{"formula": "Mg2La3In4", "sg": "C2/m", "case": "(110) surface, 9.0 Å film", "xc": "v2-sregTM", "D(E) averaged from about 0.2 eV below to about 0.2 eV above EF [states/eV per atom]": 0.686}
{"formula": "YNb2B6", "sg": "P6/mmm, No. 191", "case": "(10-10)-oriented surface, 18.8 Å thick layer", "xc": "hybrid DFT (HSE06)", "D(E) averaged from about 0.2 eV below to about 0.2 eV above EF [states/eV per atom]": 0.182}
{"formula": "Nb5S4", "sg": "I4/m, No. 87", "case": "(101)-oriented surface, 6.2 Å thick layer", "xc": "DFT-PBEsol", "D(E) averaged from about 0.2 eV below to about 0.2 eV above EF [states/eV per atom]": 0.616}
{"formula": "Y3RhGa3Si2", "sg": "P-62m, No. 189", "xc": "DFT (r2SCAN)", "D(E) averaged from about 0.2 eV below to about 0.2 eV above EF [states/eV per atom]": 0.230}
{"formula": "Ca6AuAg", "sg": "I4/mmm", "xc": "vdW-DF2", "D(E) averaged from about 0.2 eV below to about 0.2 eV above EF [states/eV per atom]": 0.967}
{"formula": "Sc3Ru2Co", "case": "(110) thin film, ~9 Å thick ({110} of the parent cubic lattice), outermost Co replaced by Rh", "xc": "DFT-PBEsol", "D(E) averaged from about 0.2 eV below to about 0.2 eV above EF [states/eV per atom]": 0.924}
{"formula": "Ag2MoBr6", "sg": "R-3, No. 148", "case": "2D slab, 2-layer slab", "xc": "rVV10", "D(E) averaged from about 0.2 eV below to about 0.2 eV above EF [states/eV per atom]": 0.579, "spin polarization near the Fermi level [%]": 97.53, "maximum local spin moment [Bohr magnetons]": 1.785}
{"formula": "La3Pd2CuAl3", "sg": "P-62m, No. 189", "case": "(10-10)-oriented surface, 6.3 Å thick layer", "xc": "DFT-PBEsol", "D(E) averaged from about 0.2 eV below to about 0.2 eV above EF [states/eV per atom]": 0.607}
{"formula": "Y3Ge2Si2", "sg": "C2/m, No. 12", "case": "(001)-oriented surface, 6.7 Å thick layer", "xc": "r2SCAN+SOC", "D(E) averaged from about 0.2 eV below to about 0.2 eV above EF [states/eV per atom]": 0.559}
{"formula": "BaCa2Au2", "sg": "I4/mmm", "case": "(100) surface, 7.2 Å film", "xc": "hybrid DFT (HSE06)", "D(E) averaged from about 0.2 eV below to about 0.2 eV above EF [states/eV per atom]": 0.568}
{"formula": "CoPtNi3Al3", "sg": "P4mm, No. 99", "case": "(110)-oriented surface, 10.0 Å thick layer", "xc": "BEEF-vdW", "D(E) averaged from about 0.2 eV below to about 0.2 eV above EF [states/eV per atom]": 0.647}
{"formula": "Ta2W3Si10", "sg": "C2/m, No. 12", "case": "(100)-oriented surface, 12.5 Å thick layer", "xc": "WC", "D(E) averaged from about 0.2 eV below to about 0.2 eV above EF [states/eV per atom]": 0.388}